1. N3TaV2 [#187], in the TaNb2N3 lattice: PBE average distance from each atom to its closest neighbor 2.222 Å, mean V-site bond distance (CN = 6) 2.211 Å
2. HfNa2O4Zn [#12], shear strain of +1.2% between the [010] and [100] directions: PBEsol average distance from each atom to its closest neighbor 2.170 Å, smallest first-neighbour distance of zinc 2.113 Å, d_max from Zn to its first coordination shell 2.275 Å
3. AuHgSn8 [#21], +1.6% axial strain along [100] at fixed cross-section: PBE average distance from each atom to its closest neighbor 2.941 Å, smallest first-neighbour distance of mercury 3.026 Å, d_max from Hg to its first coordination shell 3.119 Å
4. Fe2Pd3 [#139], in the Fe2Co3 lattice: PBE average distance from each atom to its closest neighbor 2.409 Å, average distance from the Pd site to its first coordination shell 2.596 Å
5. ordered Hg0.25Zn0.75S [#156], shear strain of +2.25% between the [1-100] and [11-20] directions: r2SCAN average distance from each atom to its closest neighbor 2.353 Å, smallest first-neighbour distance of zinc 2.313 Å, d_max from Zn to its first coordination shell 2.373 Å
6. L12 FeNi3, +1.5% axial strain along [001] at fixed cross-section: PBEsol average distance from each atom to its closest neighbor 2.466 Å, smallest first-neighbour distance of iron 2.466 Å, d_max from Fe to its first coordination shell 2.485 Å
7. InNbS2Se2 [#6], +1.5% axial strain along [001] at fixed cross-section: PBE+D3(BJ) average distance from each atom to its closest neighbor 2.523 Å, smallest first-neighbour distance of selenium 2.648 Å, d_max from Se to its first coordination shell 2.742 Å
8. ZrVSi2 [Pmc21], on the lattice of ZrTiSi2: PBE average distance from each atom to its closest neighbor 2.544 Å, mean V-site bond distance (CN = 7) 2.713 Å
9. NbZn3 [Pm-3m], on the lattice of VZn3: PBEsol average distance from each atom to its closest neighbor 2.663 Å, mean Nb-site bond distance (CN = 12) 2.663 Å
10. Ge4NbSi4VW2 [#47], shear strain of +6.75% between the [010] and [100] directions: PBE average distance from each atom to its closest neighbor 2.645 Å, smallest first-neighbour distance of tungsten 2.651 Å, d_max from W to its first coordination shell 2.788 Å
11. ordered GeSe0.5S0.5 [#26], under biaxial strain of +2.4% in the (001) plane, other dimensions fixed: rev-vdW-DF2 average distance from each atom to its closest neighbor 2.492 Å, smallest first-neighbour distance of germanium 2.426 Å, d_max from Ge to its first coordination shell 2.609 Å
12. ordered SnS1.25Se0.75, 2D form, ΔL/L0 = +1% along the in-plane direction orthogonal to a shortest lattice vector, other dimensions clamped: LDA average distance from each atom to its closest neighbor 2.587 Å, out-of-plane distance between the outermost atoms 3.047 Å, smallest first-neighbour distance of tin 2.554 Å, d_max from Sn to its first coordination shell 2.674 Å
13. ordered In0.5Al1.5O3 [#8], in the InGa3O6 lattice: PBEsol average distance from each atom to its closest neighbor 1.857 Å, average distance from the Al site to its first coordination shell 1.911 Å
14. Os [#194], +2% axial strain along [11-20] at fixed cross-section: PBEsol average distance from each atom to its closest neighbor 2.675 Å, smallest first-neighbour distance of osmium 2.675 Å, d_max from Os to its first coordination shell 2.784 Å
15. clinopyroxene CoGeO3, ferromagnetic configuration: r2SCAN (remark: doubtful: two programs disagree under PBEsol) average distance from each atom to its closest neighbor 1.808 Å
16. W5HfCN5 [P3m1], on the lattice of Ti5HfCN5: PBEsol average distance from each atom to its closest neighbor 2.104 Å, mean W-site bond distance (CN = 6) 2.129 Å
17. FePt [#166], shear strain of +3% between the [0001] and [1-100] directions: PBE average distance from each atom to its closest neighbor 2.679 Å, smallest first-neighbour distance of iron 2.679 Å, d_max from Fe to its first coordination shell 2.736 Å
18. Ga4Al4P7As [P3m1], +1% uniaxial strain along [0001], other dimensions held: PBEsol average distance from each atom to its closest neighbor 2.374 Å, smallest first-neighbour distance of phosphorus 2.370 Å, d_max from P to its first coordination shell 2.393 Å
19. EuO6Ta2 [#123], under biaxial strain of -2.4% in the (001) plane, other dimensions fixed: PBE average distance from each atom to its closest neighbor 2.033 Å, smallest first-neighbour distance of oxygen 1.909 Å, d_max from O to its first coordination shell 2.093 Å
20. ClCo2N [#156], in the Co2NBr lattice: PBEsol (remark: doubtful) average distance from each atom to its closest neighbor 1.955 Å, mean Cl-site bond distance (CN = 4) 2.411 Å
21. ordered PbS0.5Se0.5, 2D form: PBEsol average distance from each atom to its closest neighbor 2.722 Å, out-of-plane distance between the outermost atoms 2.773 Å, lattice parameter a 4.249 Å, unit-cell parameter b 4.256 Å, mean Pb-site bond distance (CN = 3) 2.883 Å
22. In3N2As [Imm2], +2% biaxial strain in the (001) plane, other dimensions held: PBEsol average distance from each atom to its closest neighbor 2.265 Å, smallest first-neighbour distance of arsenic 2.604 Å, d_max from As to its first coordination shell 2.649 Å
23. ordered Zr0.25Ti1.75N [#8], under biaxial strain of +2% in the (001) plane, other dimensions fixed: PBEsol average distance from each atom to its closest neighbor 2.093 Å, smallest first-neighbour distance of zirconium 2.202 Å, d_max from Zr to its first coordination shell 2.209 Å
24. ReTe2, 2D form: PBEsol average distance from each atom to its closest neighbor 2.670 Å, out-of-plane distance between the outermost atoms 3.290 Å, lattice parameter a 3.643 Å, mean Re-site bond distance (CN = 6) 2.670 Å
25. Ce4O4Se3 [#38], in the La4Se3O4 lattice: PBEsol average distance from each atom to its closest neighbor 2.468 Å, mean Ce-site bond distance (CN = 4) 2.375 Å
26. Ir2MgSn [#225], in the MgNi2Sn lattice: PBE average distance from each atom to its closest neighbor 2.676 Å, mean Ir-site bond distance (CN = 8) 2.676 Å
27. C3Hf2Pb3Sn2 [#160], in the Ge2Pb3C3Sn2 lattice: LDA average distance from each atom to its closest neighbor 2.356 Å, average distance from the Hf site to its first coordination shell 2.923 Å
28. NiPdPt2Si4 [#6], +2% axial strain along [001] at fixed cross-section: PBE average distance from each atom to its closest neighbor 2.406 Å, smallest first-neighbour distance of nickel 2.375 Å, d_max from Ni to its first coordination shell 2.930 Å
29. AlCu [#123], -2.25% axial strain along [110] at fixed cross-section: PBEsol average distance from each atom to its closest neighbor 2.557 Å, smallest first-neighbour distance of aluminum 2.557 Å, d_max from Al to its first coordination shell 2.761 Å
30. RbZn2Al2 [I4/mmm], on the lattice of KZn2Al2: LDA average distance from each atom to its closest neighbor 2.721 Å, mean Rb-site bond distance (CN = 16) 3.427 Å
31. Cr3Hf2ZrN6 [Amm2], +4.5% shear strain between [010] and [100]: PBEsol average distance from each atom to its closest neighbor 2.080 Å, smallest first-neighbour distance of chromium 1.973 Å, d_max from Cr to its first coordination shell 2.219 Å
32. O9TeW2 [#65], shear strain of +3% between the [001] and [010] directions: PBE average distance from each atom to its closest neighbor 1.917 Å, smallest first-neighbour distance of tungsten 1.915 Å, d_max from W to its first coordination shell 1.920 Å